DFT results

## NaMn2F5 [Cmcm]
r2SCAN+U results
magnetization M: 0.00 Bohr magnetons per atom

## LaBiOSe2 [P4/nmm]
r2SCAN results
magnetization M: 0.00 Bohr magnetons per atom

## Cr3O8 [P-3]
r2SCAN results
magnetization M: 0.00 Bohr magnetons per atom

## TlBaCl5 (thallium barium chloride) [C2/c]
r2SCAN+rVV10 results
magnetization M: 0.00 Bohr magnetons per atom

## Pd2OF2 [I41/amd]
r2SCAN results
magnetization M: 0.00 Bohr magnetons per atom

## Ra2LaTaO6 (radium lanthanum tantalum oxide) [R3]
r2SCANh results
magnetization M: 0.00 Bohr magnetons per atom

## Lu2NiGa3 intermetallic [Cm]
r2SCAN results
magnetization M: 0.00 Bohr magnetons per atom

## TlGaO2 (thallium gallium oxide) [I-42d]
r2SCAN results
magnetization M: 0.00 Bohr magnetons per atom

## Sc3W15Au2 intermetallic [P4/mmm]
PBE results
magnetization M: 0.00 Bohr magnetons per atom

## LaNBr [C2/m]
r2SCAN+rVV10 results
magnetization M: 0.00 Bohr magnetons per atom

## K2Na2SiSe4 [P-4]
r2SCAN+rVV10 results
magnetization M: 0.00 Bohr magnetons per atom

## ordered Cs0.6Na0.4Cl [P4/mmm]
r2SCAN+rVV10 results
magnetization M: 0.00 Bohr magnetons per atom